Task: estimate the r2SCAN+rVV10 result for orthorhombic LaBO3(011)/orthorhombic BeSiN2(100).
Answer: work of separation 2.26 J/m², shortest distance across 1.69 Å and interface dipole -3.33 eV

Task: estimate the r2SCAN+rVV10 result for inverse perovskite Ti3AlN(111)/trigonal HfS2(0001) (remark: this method failed a lab check: work of separation).
Answer: work of separation 1.94 J/m²

Q: What does r2SCAN+rVV10 give for high-temperature BaGeO3(001)/tetragonal CdSnAs2(110)?
A: The work of separation is 0.43 J/m², the shortest distance across is 2.11 Å and the interface dipole is -1.58 eV.

Task: estimate the r2SCAN+rVV10 result for lorándite TlAsS2(001)/hexagonal GaN(0001)A.
Answer: work of separation 1.60 J/m², shortest distance across 1.74 Å and interface dipole -0.94 eV

Q: What does r2SCAN+rVV10 give for tetragonal CuMnAs(110)/orthorhombic Ni3B(001)?
A: The work of separation is 2.88 J/m², the shortest distance across is 2.22 Å and the contact potential is -0.99 eV.

Task: estimate the r2SCAN+rVV10 result for anti-K2NiF4-type Ca4Bi2O(001)/orthorhombic Ca2Ge(100).
Answer: work of separation 1.03 J/m², shortest distance across 3.00 Å and interface dipole 1.59 eV

Q: What does r2SCAN+rVV10 give for cubic ZnSe(110)/tetragonal InGaAs2(112) [zincblende (110)]?
A: The work of separation is 1.24 J/m², the shortest distance across is 2.42 Å and the interface dipole is 0.15 eV.

Q: What does r2SCAN+rVV10 give for Pm-3m LuMg(110) on Pnma Co2Si(100)?
A: The work of separation is 4.25 J/m², the shortest distance across is 2.45 Å and the contact potential is -0.16 eV.

Task: estimate the r2SCAN+rVV10 result for Sb(0001) deposited on Ta-ended Ta2N(10−11) (ε-Fe2N type).
Answer: work of separation 2.93 J/m², work of adhesion (at most twice the metal's surface energy) 0.60 J/m², contact angle 0 degrees and spacing 1.01 Å

Q: What does r2SCAN+rVV10 give for hexagonal Sr(0001)/hexagonal Ti2AlC(0001)?
A: The work of separation is 2.01 J/m², the shortest distance across is 3.11 Å and the contact potential is -1.91 eV.

Q: What does r2SCAN+rVV10 give for B1 CdO(100)/tetragonal Sr2ZnN2(001)?
A: The work of separation is 1.14 J/m², the shortest distance across is 2.42 Å and the interface dipole is 2.77 eV.

Q: What does r2SCAN+rVV10 give for Cr(110) on SrF2(111) (fluorite structure) (remark: this method failed a lab check: a work of adhesion's change between two substrates)?
A: The work of separation is 0.63 J/m², the work of adhesion (at most twice the metal's surface energy) is 0.63 J/m² and the contact angle is 143 degrees.

Task: estimate the r2SCAN+rVV10 result for CuPd(110) deposited on CaCO3(10−14) (calcite type) (remark: this method failed a lab check: a work of adhesion's change between two substrates).
Answer: work of separation 0.72 J/m², work of adhesion (at most twice the metal's surface energy) 0.72 J/m² and contact angle 129 degrees

Q: What does r2SCAN+rVV10 give for cubic AuZn(110)/MgCu2-type YPt2(110)?
A: The work of separation is 2.88 J/m², the shortest distance across is 2.46 Å and the contact potential is 0.57 eV.

Q: What does r2SCAN+rVV10 give for rock-salt NbN(100)/cubic ScAl3(100)?
A: The work of separation is 1.77 J/m², the shortest distance across is 2.21 Å and the contact potential is -0.55 eV.

Task: estimate the r2SCAN+rVV10 result for cubic ZrB12(110)/pyrochlore Gd2Sn2O7(110) (remark: this method failed a lab check: work of separation).
Answer: work of separation 1.85 J/m²